Within PBEsol, Te substituting for Sb (site 3 of 7) in In2Ga2Al3Sb7 (P1) (1 in 14) (remark: doubtful) is found to have a substitutional energy of 0.18 eV. Ga substituting for Cu in delafossite YCuO2 (R-3m) (1 in 13) was studied in HSE06, where its substitutional energy equals 0.49 eV. Within r²SCAN, Ni on the Ag site (Ni_Ag) in cubic Ag3NaS2 (No. 227) (1 of 12 replaced) is found to have a substitutional energy of 0.53 eV. Within PET-OMat-S (machine-learned potential), Au substituting for Sc in wolframite-type ScTaO4 (P2/c) (1 in 4) is found to have a substitutional energy of 10.54 eV. Within PBEsol, Ag on the Ir site (Ag_Ir) in L10 IrNb (1 of 16 replaced) is found to have a substitutional energy of 1.48 eV. K substituting for Li (site 2 of 2) in hexagonal LiO (P63/mmc) (1 in 16) was studied in LDA (remark: doubtful: it includes the strain energy of another functional's geometry), where its substitutional energy equals 3.98 eV. Au on the Zn site (Au_Zn) in tetragonal SnIn2ZnAs4 (No. 121) (1 of 4 replaced) was studied in MACE-MPA-0+D3(BJ) (machine-learned potential), where its substitutional energy equals 0.71 eV. Within HSE06+D3(BJ), I on the Se site (I_Se) (site 2 of 5) in triclinic Sn3Ti2Se10 (No. 2) (1 of 20 replaced) (remark: doubtful: it includes the strain energy of another functional's geometry) is found to have a substitutional energy of -0.72 eV.